Calculated properties

crystal  space group  case  theory  remark  result
Ta4VMn5  P4/mmm, tetragonal  +1% (001) biaxial strain  HSE  -  density of electronic states g(E) within roughly 0.2 eV on either side of the Fermi level 0.186 states/eV per atom; ΔE vs. the undeformed cell 4.988 meV atom⁻¹; mean in-plane normal stress in the tension-positive convention 5.780 GPa
BaFePtO6  P-31c  on the lattice of BaRuPtO6  HSE  -  largest single-site spin moment (m_max) 2.937 μ_B
Li5AgS4  C2/m  -  r²SCAN  -  ρ 2.364 g cm⁻³; mean nearest-neighbour (NN) spacing 2.409 Å; unit-cell parameter a 5.754 Å; b-axis length 11.78 Å; c-axis lattice parameter 5.752 Å; lattice angle β of the conventional cell 102.5 deg
BaRa2Sc3Si3H3  R3  -  PET-MAD-S 1.6 (machine-learned potential)  -  atomic volume 26 Å^3/atom
K3Mg2F7  I4/mmm, tetragonal  -3% (001) biaxial strain  HLE17  doubtful  harmonic mean of the directional hole effective masses 4.411 m0
Sc5In3  I4/mmm, tetragonal  -  GGA-PBEsol  -  atomic volume 22 Å^3/atom
TiNbCu4Al2  P4/mmm  -  r²SCAN  -  unit-cell parameter a 2.843 Å; c-axis lattice parameter 27.10 Å; ρ 6.809 g cm⁻³; mean nearest-neighbour (NN) spacing 2.577 Å; minimum first-shell distance around Ti 2.706 Å; maximum first-shell bond length around titanium 2.843 Å
Mn3Co5Pt2  P3m1, trigonal  -  GGA-PBEsol  doubtful  atomic volume 11 Å^3/atom
Li2SiTe3  Imm2  -  r²SCAN  -  ΔH_f -0.6 eV per atom
Sr2Y2O2S3  C2/m, monoclinic  -  MACE-MPA-0 (machine-learned potential)  -  Hill-averaged shear modulus G_H 26.41 GPa; Young's modulus (Voigt–Reuss–Hill average) 65.98 GPa; polycrystalline Poisson's ratio ν (Hill average) 0.249; longitudinal sound velocity v_l (polycrystalline) 4.483 km/s; shear sound speed (polycrystalline) 2.591 km/s; θ_D from the mean sound velocity 303.0 K
WV4  I4/m, tetragonal  +1% (001) biaxial strain  r²SCAN  -  strain perpendicular to the (001) plane -0.913 %
Sr2GeO4  Fddd  +0.8% uniaxial strain along [100]  r²SCAN  -  unit-cell parameter a 6.640 Å; b-axis length 10.46 Å; c-axis lattice parameter 13.05 Å; ρ 4.572 g cm⁻³; mean nearest-neighbour (NN) spacing 1.975 Å; minimum first-shell distance around O 1.772 Å